Simulation summary

We ran rev-vdW-DF2 on Pt₂Se₈SnZr in C2/m and found that its relative energy E_rel (reference: P2/m ordering) is -11.71 meV atom⁻¹.
When PdSe₂Zr₆ in P6̄2m is calculated with HSE06, the V/N is 20 A^3/atom.
When CuGa₂MnPd₄ in P4/mmm (at 1.5 GPa) is calculated with PET-OMat-S (machine-learned potential), the V/N is 14 A^3/atom.
We ran SCAN on GeNbO₄ in Cmmm (biaxial ε_∥ = +1%, (001) plane) and found that its density of states within about 0.2 eV of the Fermi energy is 0.235 states/eV per atom.
We ran MACE-MPA-0+D3(BJ) (machine-learned potential) on CH₄N₂O in P2₁/c and found that its V/N is 10 A^3/atom.
We ran mTASK on GeNb₂Si₂TaTi₃ in Amm2 and found that its density of states within about 0.2 eV of the Fermi energy is 0.648 states/eV per atom.
When Co₅CuMoTa in P4/mmm is calculated with PBEsol, the shear sound speed (polycrystalline) is 3.441 km/s and the elastic-constant Debye temperature T_D is 505.6 K.
We ran SCAN on Al₃GaInP₅ in R3m (biaxial ε_∥ = +1.2%, (0001) plane) and found that its V/N is 22 A^3/atom.